{"formula": "detachment of the hexafluoroacetylacetonato ligand from Ir(hfac)(CO)2 to form Ir(CO)2 on Ir(211) (reactant and both products adsorbed)", "case": "hfac: hexafluoroacetylacetonate", "xc": "harmonic transition-state theory on optB88-vdW//rev-vdW-DF2", "remark": "the same calculation in rev-vdW-DF2 missed its lab check on barriers", "log10(kf/s⁻¹) at 200 °C": 10.3, "log10(kf/s⁻¹) at 300 °C": 10.8, "log10(kf/s⁻¹) at 400 °C": 11.1, "300 °C reverse rate constant per site at unit coverages, log10(k/s⁻¹)": 4.3, "log10 of the reaction probability per gas-surface collision at 300 °C": 0.0}